With PBEsol with a finer k-mesh on r2SCAN+rVV10 geometries, we obtain for (001)-oriented polar orthorhombic Hf0.5Zr0.5O2 (space group Pca2_1) between short-circuited (110)-oriented molybdenum electrodes (8 cation planes thick, ordered alloy, bcc Mo strained to fit the film, abrupt single-domain model, polarization counted from cubic fluorite, with 1/2 O removed for each outermost cation at its top interface, at the bottom electrode) (remark: the same calculation in r2SCAN+rVV10 missed its lab check; includes any change in the interface's bonding) a change in the electron barrier on polarization switching (pointing away from the electrode minus toward it) of 0.00 eV.

Calculations on the gas-phase ligand exchange SiH3N(CH3)2 + In(CH3)3 → SiH2(CH3)(N(CH3)2) + InH(CH3)2 with ωB97X-D3(BJ) yield an activation entropy at 298 K and 1 bar (from separated reactants, singlet path) of -204.5 J/(mol K) and a zero-point contribution to the activation enthalpy (from separated reactants, singlet path) of 11.3 kJ/mol.

Calculations on Ca on Al's site next to Hf on Al's site in α-Al2O3 (R-3c) (charge 0, atom: O with 2 Al at 1.84 to 1.86 Å, 1 Hf at 2.06 Å and 1 Ca at 2.36 Å, 2.1 Å from the defect) with HSE06 ΔSCF on r2SCAN geometries (remark: such values missed their lab check) yield a core-level O 1s binding-energy shift (relative to the perfect crystal) of -0.35 eV.

Calculations on a Ti substitutional on Hf in HfSiO4 (I41/amd, #141) (charge -1, spin 1/2, about D2d symmetry, nucleus: Si with 4 O at 1.61 to 1.63 Å, 3.6 Å from the atom with the most spin, mean of 4 alike) with PBEsol on HSE06 geometries yield a net spin on the atom (in its Voronoi cell) of 0.003 electrons.

With HSE06//r2SCAN+rVV10, we obtain for surface-hydroxylated m-ZrO2(001) having 7.5 bridging hydroxyls (OH) per nm² and then taking up 3.7 HCl/nm² (1.07 nm² cell) a highest occupied level of the slab's upper half (relative to vacuum) of -8.60 eV and a lowest unoccupied level of the slab's upper half (relative to vacuum) of -3.66 eV.

With DFT (PBEsol), we obtain for interstitial B at the coincidence interface of tetragonal MoSi2(110) with N-terminated wurtzite AlN(000-1) (one solute atom per 0.71 nm², matched at 4:9 surface cells, rotated by 0.1°, AlN strained by -2.8% and -3.1%) (remark: the same calculation in r2SCAN missed its lab check; an idealized interface, with no sites tried inside the AlN; the fracture surfaces are metastable; the conductor would break within itself first; includes a transfer of charge that parted faces wouldn't have) a Rice-Wang change in the work of separation per solute atom (negative if embrittling) (solute on the AlN fracture surface) of -4.85 eV.

Calculations on the etch step (*N)2(*NH)SiF + HF(g) + NH3(g) → (*N)(*NH)SiF2 + *NH + NH3(g) (HF breaking the Si-N back bond (to *N), with NH3 as the proton's relay) on β-Si3N4(0001) with 6.0 OH and 6.0 NH per nm² (1.50 nm² cell) with rev-vdW-DF2//r2SCAN+rVV10 (remark: r2SCAN+rVV10 missed its lab check on barriers; a proton is already shared or passed in the adsorbed state; the surface is metastable, as it has a lower form) yield an activation barrier (from the adsorbed state) of 1.12 eV.

With r2SCAN on HSE06 geometries, we obtain for a Sc substitutional on Si complexed with interstitial O in 4H-SiC (4H polytype, charge 0, spin 1/2, on the quasi-cubic site of Si, about Cs symmetry, nucleus: Sc with 1 O at 2.03 Å and 5 C at 2.08 to 2.77 Å, part of the defect, 2.42 Å from the atom with the most spin) (remark: transition-metal guests' couplings missed their lab check) an isotropic ⁴⁵Sc hyperfine coupling a of -19.6 MHz and an axial ⁴⁵Sc hyperfine coupling b (A∥ = a + 2b) of 5.71 MHz.

Calculations on interstitial Mg in rutile SnO2 (charge +2, no free-carrier scattering, averaged over directions) with PBEsol (partly with r2SCAN force constants) + T-matrix and Boltzmann transport (remark: the same calculation in r2SCAN missed its lab check on dopants that give free carriers; the defect's scattering is probably a little low) yield a threshold defect concentration (lowering the lattice thermal conductivity at 300 K by 10%) of 2.1e+19 cm⁻³ and a threshold defect concentration (lowering the lattice thermal conductivity at 300 K by 50%) of 3e+20 cm⁻³.

Calculations on gaseous TeF5 (name: tellurium pentafluoride) with binary-encounter-Bethe (BEB) theory on G0W0 levels//ωB97X-D3(BJ) (remark: not checked against measurements) yield a total electron-impact ionization cross section at 15 eV of 0.0738 Å², a total electron-impact ionization cross section at 20 eV of 1.14 Å², a total electron-impact ionization cross section at 30 eV of 4.00 Å², a total electron-impact ionization cross section at 50 eV of 7.19 Å², a total electron-impact ionization cross section at 70 eV of 8.57 Å² and a total electron-impact ionization cross section at 100 eV of 9.23 Å².

With HSE06 on r2SCAN geometries, we obtain for an O atom (bonded to 1 In and 2 Ga; 3.68 Å from the defect) at interstitial H (charge -1; as H on metal; nearest metals Ga at 1.6 Å, Ga at 1.7 Å, Ga at 2.7 Å, Ga at 3.1 Å and Ga at 3.1 Å) in a-InGaO (In:Ga = 1:5) (remark: such values missed their lab check; a learned potential made the glass; usually not the lowest form at this charge) a quadrupole coupling C_Q of ¹⁷O of 5.64 MHz.

Calculations on the reaction La-O + H2 → La-H + H-O of one molecule with one La-O bond in LaAlO3 with an amorphous structure (at one 2.64 Å bond picked as typical, with the attacked La bonded to 7 O, and the leaving O to 2 Al and 1 La at angles of 92° and 113° to the bond) with PBE0-D3(BJ) on r2SCAN+rVV10 geometries (remark: not checked against measurements; a learned potential made the glass; other bonds change too; the search is unsure in glasses with a metal) yield an energy of the molecule beside the bond before it reacts (relative to the free gas and the empty glass) of 0.11 eV.

With harmonic transition-state theory on r2SCAN+rVV10//rev-vdW-DF2, we obtain for the reaction Ti(CH3)2* + H* → Ti(CH3)* + CH4* on Si/Ti-terminated Ti5Si3(0001) (remark: the same calculation in rev-vdW-DF2 missed its lab check on barriers; run without spin, with rev-vdW-DF2's change with spin added; the program warned about an electronic state; only an estimate, as no saddle converged) a log10 of the forward rate constant in s⁻¹ (200 °C, per site at unit coverages) of -8.5, a log10 of the forward rate constant in s⁻¹ (300 °C, per site at unit coverages) of -4.6, a log10 of the forward rate constant in s⁻¹ (400 °C, per site at unit coverages) of -1.9 and a log10 of the backward rate constant in s⁻¹ (300 °C, per site at unit coverages) of 7.3.

With PBEsol ΔSCF on HSE06 geometries, we obtain for a Si atom (bonded to 1 H at 1.50 Å and 3 N at 1.67 to 1.74 Å; bonded to the added H; 1.8 Å into the amorphous Si3N4 from the interface) at an N vacancy with added H (charge 0; 0.3 Å into the amorphous Si3N4 from the interface) in a stack of Si3N4 on Si(001) (remark: atoms' shifts narrowly missed their lab check; one small model of the interface; atoms move off their sites; the frozen core made Si's shifts 12% too large in test molecules; includes this model's interface dipole) a core-level Si 2p binding-energy shift (relative to the mean line inside the Si without the defect) of 1.85 eV, an initial-state part of the Si 2p shift (relative to the mean line inside the Si without the defect) of 0.74 eV and a final-state (screening) part of the Si 2p shift (relative to the mean line inside the Si without the defect) of 1.11 eV.

With DFT (PBEsol), we obtain for an α-In2Se3-type monolayer of In2Se2Te (Se-In-Se-In-Te from the bottom) (relaxed from a polar start, fourfold metal below and sixfold above) (remark: not checked against measurements; rough, as the gap is nearly or fully closed) a thickness between its outer atomic planes of 6.87 Å, a height of the middle anion above the metals' mean of 0.461 Å, an out-of-plane 2D polarization (positive upward) of -7.13 pC/m and an electrostatic potential step (vacuum above minus below) of -0.805 V.

Calculations on the vapor-phase reaction of NiCl2(TMEDA) with SiH(CH3)3 to form NiHCl(TMEDA) and SiCl(CH3)3 (tmeda: tetramethylethylenediamine) with ωB97X-D3(BJ) yield a Ni-Cl distance (reacting bond in the first reactant) of 2.21 Å, a Ni-Cl Mayer bond order (reacting bond in the first reactant) of 0.83, a Hirshfeld charge on the Ni in the first reactant of 0.28 e, a Si-H distance (reacting bond in the second reactant) of 1.49 Å, a Si-H Mayer bond order (reacting bond in the second reactant) of 0.94 and a Hirshfeld charge on the Si in the second reactant of 0.36 e.